First-principles data

tetragonal AlZnBO4 [I-4], +1.6% (001) biaxial strain / DFT (LDA) / energy relative to the unstrained cell: 2.903 meV/atom / mean in-plane stress, positive in tension: 2.971 GPa
orthorhombic WZr2Si6 [C222] / SevenNet-0 (machine-learned potential) / lowest optical phonon at the zone centre (negative if imaginary): 83.03 cm⁻¹
B19 VPt [Pmma] / PBEsol+DMFT / largest lasting moment of a d shell in the paramagnet: 0.500 μB / largest instantaneous moment of a d shell: 1.975 μB / mass enhancement of the quasiparticles: 1.499
tetragonal Ba3SiSe5 [I4/mcm] / DFT-PBEsol / lowest optical phonon at the zone centre (negative if imaginary): 39.45 cm⁻¹ / mean electronic relative permittivity: 6.462 / long-wavelength refractive index (mean over directions): 2.542 / birefringence (extraordinary less ordinary index): 0.050
NbMoPd [P4/nmm], -2% biaxial strain in the (001) plane / TM / volume: 15.8 Å³/atom
monoclinic ZnCu2SiSSe3 [Cm], +1.6% (001) biaxial strain, out-of-plane dimension fixed / hybrid DFT (HSE06) / calculated smallest direct gap: 1.631 eV / energy relative to the unstrained cell: 4.938 meV/atom / mean in-plane stress, positive in tension: 2.297 GPa
cubic Cu2ScMg [Fm-3m] / DFT (r2SCAN) / formation energy: -0.21 eV/atom
tetragonal In3La [I4/mmm] / mBEEF / density of states within about 0.2 eV of the Fermi level: 0.687 states/eV per atom / mean Fermi velocity: 5.891 10⁵ m/s
rhombohedral Sc3LuO6 [R-3] / PET-OMat-S (machine-learned potential) / shear modulus (Hill average): 73.37 GPa / Young's modulus (Hill average): 186.4 GPa / elastic constant C11: 295.7 GPa / elastic constant C12: 112.4 GPa / elastic constant C13: 66.45 GPa / elastic constant C33: 183.0 GPa
Sc6InAgZn4 [I4/mmm] / MACE-MPA-0 (machine-learned potential) / bulk modulus: 64 GPa
Mg2Ga3AlO8 [R3m], -2.25% biaxial strain in the (0001) plane / DD-r2SCANH / calculated smallest direct gap: 6.838 eV
Na2LaInTe4 [P2/m] / MACE-MPA-0 (machine-learned potential) / lowest optical phonon at the zone centre (negative if imaginary): -51.08 cm⁻¹
tetragonal HfFe4Si3 [P4/mmm], -3% (001) biaxial strain / DFT (r2SCAN) / energy relative to the unstrained cell: 32.32 meV/atom / mean in-plane stress, positive in tension: -15.04 GPa
monoclinic NaYO2 [C2/m] / HSE06+BSE / binding energy of the lowest direct exciton: 0.846 eV / energy of the lowest bright exciton: 5.120 eV / refractive index at 589 nm with excitons: 2.003
trigonal Si3Ge2Sn [P3m1] / hybrid DFT (HSE06) / calculated smallest direct gap: 0.389 eV
Ni2Si [Fm-3m] / DFT (r2SCAN) / density of states within about 0.2 eV of the Fermi level: 0.664 states/eV per atom / mean Fermi velocity: 4.405 10⁵ m/s
tetragonal Bi2Co2VTi [P-4m2] / PBEsol+DMFT / largest lasting moment of a d shell in the paramagnet: 1.416 μB / largest instantaneous moment of a d shell: 2.337 μB / mass enhancement of the quasiparticles: 2.113
orthorhombic Cu3Ni [Pmmm] / DFT-PBEsol / density of states within about 0.2 eV of the Fermi level: 0.536 states/eV per atom / mean Fermi velocity: 4.569 10⁵ m/s / Drude plasma energy (mean over directions): 5.992 eV / resistivity times mean free path, ρλ (mean over directions): 8.214 10⁻¹⁶ Ω m² / energy relative to the I4/mmm structure: -1.02 meV/atom
trigonal Al2Pt2LaMg [P-3m1] / SevenNet-l3i5 (machine-learned potential) / formation energy: -0.96 eV/atom
orthorhombic Ga2NSb [Pmc21], uniaxial strain ε = -2.4% along [100] / HISS / density of states within about 0.2 eV of the Fermi level: 0.117 states/eV per atom / energy relative to the unstrained cell: 4.181 meV/atom / uniaxial stress, positive in tension: -2.786 GPa
PbHf2C MAX phase, +0.75% (0001) biaxial strain / DFT (r2SCAN) / density of states within about 0.2 eV of the Fermi level: 0.363 states/eV per atom / energy relative to the unstrained cell: 1.854 meV/atom / mean in-plane stress, positive in tension: 2.205 GPa
triclinic GaIn2AlS2Se4 [P1] / hybrid DFT (HSE06) (remark: doubtful: it includes the strain energy of another functional's geometry) / energy of mixing from InGaSSe2 and AlInSSe2 in the Cc structure: 0.370 meV/atom
In5Ga2P3Bi4 [R3m] / DFT-PBEsol / bulk modulus: 44 GPa
TiMo2Pt [F-43m] / MACE-MPA-0 (machine-learned potential) / shear modulus (Hill average): 37.15 GPa / Young's modulus (Hill average): 105.8 GPa / elastic constant C11: 259.5 GPa / elastic constant C12: 221.0 GPa / elastic constant C44: 57.55 GPa / Poisson's ratio (Hill average): 0.425
orthorhombic NiIrW2 [Pmm2] / DFT-PBEsol / transverse speed of sound in a polycrystal: 2.868 km/s / elastic Debye temperature: 396.2 K
BS [P-3m1] / hybrid DFT (HSE06) (remark: doubtful: it includes the strain energy of another functional's geometry) / formation energy: -0.46 eV/atom
tetragonal Os2GdSi2 [I4/mmm] / DFT-PBEsol / density of states within about 0.4 eV of the Fermi level: 0.610 states/eV per atom / highest zone-centre vibration of the computed cell: 422.6 cm⁻¹ / largest spin moment on one atom: 6.950 μB
tetragonal WCo2Si3 [P-4m2] / hybrid DFT (HSE06) / formation energy: -0.20 eV/atom
Li2Be2PBi [P4mm] / DFT-PBEsol (remark: doubtful: two programs disagree under PBEsol) / lattice thermal conductivity along the c axis at 300 K: 2.180 W/(m K)
cubic TaLi3Se4 [P-43m] / DFT-PBEsol / lowest optical phonon at the zone centre (negative if imaginary): 53.53 cm⁻¹ / mean electronic relative permittivity: 3.460 / long-wavelength refractive index (mean over directions): 1.860 / birefringence (extraordinary less ordinary index): 0.000
cubic Pt3Co [Pm-3m], -3% (001) biaxial strain / hybrid DFT (HSE06) / lowest optical phonon at the zone centre (negative if imaginary): 106.6 cm⁻¹
tetragonal SnGe7 [I-42m] / DFT (r2SCAN) / density of states within about 0.2 eV of the Fermi level: 0.010 states/eV per atom